Computed values

ZnTe (F-43m), CTB on (111), a rotation twin, with 2×10²⁰ free holes per cm³
functional: HSE06 on r2SCAN geometries
remark: not checked against measurements; the cell has little or no gap
fault energy per unit area: 8.3 mJ/m²

4H-SiC (P63mc), Cl on C's site next to interstitial H, 4H polytype, charge -1, spin 1/2, on the hexagonal site of C, about C1 symmetry, nucleus: Si with 4 C at 1.89 to 1.91 Å and 1 Si at 2.64 Å, 2.64 Å from the atom with the most spin
functional: HSE06
remark: rough, as it's sensitive to the k-mesh; the isotropic part lacks core polarization
smallest-magnitude principal value of the ²⁹Si hyperfine tensor: -0.33 MHz
²⁹Si A-tensor principal component of second-largest magnitude: -0.60 MHz
²⁹Si principal hyperfine coupling constant of largest magnitude: -5.40 MHz

N2_ads on cobalt (0001)
functional: detailed balance with unit sticking on optB88-vdW//rev-vdW-DF2
remark: the same calculation in rev-vdW-DF2 missed its lab check on binding energies
common logarithm of the desorption rate coefficient k_des in s⁻¹ at 200 °C: 9.7
common logarithm of the desorption rate coefficient k_des in s⁻¹ at 300 °C: 10.6
common logarithm of the desorption rate coefficient k_des in s⁻¹ at 400 °C: 11.2

amorphous InGaZnO4, O atom (bonded to 1 In, 1 Ga and 2 Zn; 3.53 Å from the defect) at interstitial H (charge +1; as a hydroxyl; nearest metals Ga at 2.5 Å, Zn at 2.6 Å, Zn at 2.7 Å, In at 2.7 Å and Zn at 3.1 Å)
functional: LAK on r2SCAN geometries
remark: such values missed their lab check; a learned potential made the glass
¹⁷O quadrupole coupling constant (C_Q): 3.11 MHz

LaRh3 (P63/mmc), r2SCAN structure
functional: PBEsol
ρ₀λ product along a (constant mean free path approximation): 12.5 ×10⁻¹⁶ Ω m²
(ρ₀λ)_c, constant mean free path: 15.2 ×10⁻¹⁶ Ω m²
ρλ product (constant mean free path, from the direction-averaged conductivity): 13.3 ×10⁻¹⁶ Ω m²

an isolated pair of neutral Ga atoms, lowest electronic state found, head-on collision, by centre-of-mass energy
functional: scalar-relativistic ωB97M-V
remark: not checked against measurements
r_min(E = 1000 eV): 0.569 Å
r_min(E = 3000 eV): 0.3963 Å

Si(OSiH3)3-NHSiH3 + OH⁻ reaction in water (Si–N cleavage, silicon oxynitride cluster model), 3 further explicit waters, etchant at 1 mol/L, associative path
functional: ωB97M-V/SMD//B3LYP-D4
remark: this method missed its lab check; ωB97M-V's Si-N barriers are far below those from measured etch rates
electronic part (gas phase) of the Gibbs activation barrier at 25 °C: -122.3 kJ/mol
ΔΔG‡_solv (continuum model, 25 °C): 80.9 kJ/mol
zero-point energy contribution to the Gibbs free energy of activation at 25 °C: 16.2 kJ/mol
thermal enthalpy contribution to the Gibbs free energy of activation at 25 °C: -5.8 kJ/mol
-TΔS term in the Gibbs free energy barrier at 25 °C: 71.0 kJ/mol

α-quartz SiO2, defect pair of the H interstitial and a substitutional Mg impurity at the Si site (H_i–Mg_Si), charge 0, spin 1/2, about C1 symmetry, nucleus: O with 2 Si at 1.61 Å, 2.62 Å from the atom with the most spin
functional: r2SCAN on HSE06 geometries
¹⁷O quadrupolar coupling constant CQ: -4.96 MHz
N↑ − N↓ in the atom's Voronoi cell: 0.018 electrons

amorphous oxide of Ga and Zn in the atomic ratio 1:5, Ga atom (neighbours O at 1.85, 1.86 and 1.92 Å; nearest metal Ga at 3.12 Å; 1.73 Å from the defect) with the most spin in its sphere at an O vacancy (charge +1; the missing O was bonded to 1 Ga and 2 Zn; nearest metals Ga at 1.7 Å, Zn at 1.9 Å, Zn at 2.3 Å, Zn at 3.3 Å and Zn at 3.6 Å)
functional: HSE06 on r2SCAN geometries
remark: a learned potential made the glass; the structure isn't a minimum in HSE06; this form is never the stable one in HSE06
s-orbital spin population in the atom's PAW sphere: 0.095 electrons
on-site p spin magnetisation within the PAW radius: 0.108 electrons
on-site d spin population (PAW sphere): 0.008 electrons

gaseous GeMe(OH), name: hydroxo(methyl)germanium
functional: binary-encounter-Bethe (BEB) theory on Hartree-Fock orbitals with an ωB97M-V threshold
remark: not checked against measurements
total electron-impact ionization cross section at 10 eV: 0.284 Å²
total electron-impact ionization cross section at 12 eV: 0.732 Å²
total electron-impact ionization cross section at 15 eV: 1.49 Å²
total electron-impact ionization cross section at 20 eV: 3.34 Å²
total electron-impact ionization cross section at 30 eV: 5.90 Å²
total electron-impact ionization cross section at 50 eV: 7.88 Å²

dissociation of adsorbed cyclo[CH(SiH2)CHCHCHCH] into adsorbed Cp and SiH2 on the Si-terminated C49-TiSi2(021) surface (lattice parameters a < c < b)
functional: optB88-vdW//rev-vdW-DF2
remark: not checked against measurements
energy of reaction with all species adsorbed separately: -0.03 eV

gas-phase dissociation BMe2(OH2)⁺ → BMe(OH2) + CH3⁺
functional: ωB97M-V//ωB97X-D3(BJ)
remark: not checked against measurements; a ligand is only loosely held, with no true bond
D(0 K): 8.38 eV